| Formula | Case | Theory | Remark | Result |
|---|---|---|---|---|
| β-Si3N4(0001) with mixed OH/NH termination (6.0 and 6.0 groups per nm², respectively) | reaction [C4H12NSi]* + Ru(tmm)(CO)3 → [C4H12NSi]Ru(tmm)(CO)2* + CO (Ru(tmm)(CO)3 = tricarbonyl(trimethylenemethane)ruthenium) at a full inhibitor layer of bis(dimethylamino)dimethylsilane (bound by SiMe2(NMe2)2 + H* → SiC4H12N* + C2H7N; 2.0 per nm²), less one molecule per cell,, 1.50 nm² supercell | r2SCAN+rVV10 | an unconfirmed saddle; the slab has a lower form | TS bond length of the reacting Ru–N pair 2.92 Å; TS bond length of the reacting Ru–C pair 2.68 Å |
| methylated amorphous SiO2 with 2.8 × 10¹⁴ Si-CH3/cm² and 1.4 × 10¹⁴ OH/cm² (SiOCH model) | reaction [C4H12NSi]* + Ru(tmm)(CO)3 → [C4H12NSi]Ru(tmm)(CO)2* + CO (Ru(tmm)(CO)3 = tricarbonyl(trimethylenemethane)ruthenium) at a full inhibitor layer of bis(dimethylamino)dimethylsilane (bound by SiMe2(NMe2)2 + H* → SiC4H12N* + C2H7N; 0.7 per nm²), 1.45 nm² supercell | r2SCAN+rVV10 | an unconfirmed saddle; one patch of a glass that a learned potential made; the slab may have a lower form | TS bond length of the reacting Ru–N pair 2.89 Å; TS bond length of the reacting Ru–C pair 2.70 Å |
| non-crystalline HfO2 with 6.7 surface OH groups per square nanometer | reaction [C4H12NSi]* + Ru(tmm)(CO)3 → [C4H12NSi]Ru(tmm)(CO)2* + CO (Ru(tmm)(CO)3 = tricarbonyl(trimethylenemethane)ruthenium) at a full inhibitor layer of bis(dimethylamino)dimethylsilane (bound by SiMe2(NMe2)2 + H* → SiC4H12N* + C2H7N; 1.7 per nm²), 1.19 nm² supercell | r2SCAN+rVV10 | an unconfirmed saddle; one patch of a glass that a learned potential made | TS bond length of the reacting Ru–N pair 3.09 Å; TS bond length of the reacting Ru–C pair 2.91 Å |
| bare Ru(0001) surface | reaction [C6H17N2Si]* + RuCp2 → C5H5* + [C6H17N2Si]Ru(C5H5)* (RuCp2 = bis(cyclopentadienyl)ruthenium) at a full inhibitor layer of bis(dimethylamino)dimethylsilane (bound by SiMe2(NMe2)2 → SiC6H17N2* + ½ H2; 1.9 per nm²), 1.57 nm² supercell | r2SCAN+rVV10 | an unconfirmed saddle | TS bond length of the reacting Ru–N pair 3.43 Å; shortest of 6 reacting Ru–C distances in the TS geometry 2.17 Å; reacting Ru-C distance at the transition state, longest of 6 2.94 Å |